Computed values

| compound | space group | system | functional | result |
|---|---|---|---|---|
| Li5Tl2 | R-3m | Ag substituting for Tl, 1 in 8 | r2SCAN+rVV10 | density of states within about 0.4 eV of the Fermi level 0.327 states/eV per atom |
| SrTa4O11 | P6322 | Ca substituting for Ta (site 2 of 2), 1 in 8 | HSE06 | computed widest gap near the Fermi level 2.270 eV; computed gap between filled and empty levels 0.165 eV; net spin moment of the cell 3 μB; largest spin moment on one atom 0.454 μB |